According to r2SCAN molecular dynamics, the recoil ejection of H from the surface of rearranged form of bare monoclinic HfO2(001), then modified (added HCl: 0.9 per nm²) (T = 0 K, cell area A = 1.06 nm², E_recoil = 5.566 eV, outward and ⊥ surface, outermost H bound to 1 surface O, single trajectory) has a normal translational energy En of H at time 1.82 fs of 3.04 eV, a normal translational energy En of H at time 4.69 fs of 0.92 eV, a normal translational energy En of H at time 9.85 fs of 0.31 eV and a normal translational energy En of H at time 17.45 fs of 0.21 eV.

At the r2SCAN molecular dynamics level, the recoil ejection of H from the surface of Si(100)-(2×1):H surface (initially one H per dimer atom) with HCl added at a coverage of 1.7 nm⁻² (3.701 eV H recoil perpendicular to and away from the surface, site 0.56 Å below the outermost atom, 1 H–Si surface bond, cell area 1.18 nm², 0 K, one run) shows a normal translational energy En of H at time 2.14 fs of 2.59 eV, a normal translational energy En of H at time 4.95 fs of 1.17 eV, a normal translational energy En of H at time 9.2 fs of 0.50 eV and a normal translational energy En of H at time 15.3 fs of 0.24 eV.